[r2SCAN+rVV10 shifted to the HSE06 gap] Cs2BeBr4 (Pnma): long-wavelength index of refraction = 1.73, high-frequency dielectric constant ε∞ = 3.00, RI at 589 nm = 1.76, Δn (long-wavelength limit) = 0.007, birefringence (λ = 589 nm) = 0.007, Abbe coefficient = 41